Computed values

crystal	symmetry	case	theory	V/N [Å³ per atom]
Nb2W2Se7Te	Cm	-3% biaxial strain in the (100) plane	PBE+D3(BJ)	20
spinel CuRh$_2$Se$_4$	-	P = 10 GPa	PET-OMAD-S (machine-learned potential)	18
HfWB$_2$	Amm2, orthorhombic	-	DFT (LDA)	11
AlWCo$_6$	P4/mmm, tetragonal	-	PET-OMat-S (machine-learned potential)	11